We ran LDA on Mn5Si3-type Zr5Si3 (space group P6_3/mcm, no. 193) and found that its unit-cell edge length a is 7.883 Å and its lattice constant c is 5.467 Å. In the lab, it shows a = 7.87, c = 5.547 Å (impurity-stabilised (C, N, B or O)).

We ran PBE0 on erlichmanite (osmium disulfide) (geometry: r2SCAN) and found that its calculated VBM–CBM gap is 1.43 eV. In experiments on it, the optical gap is 2.0 eV (298 K).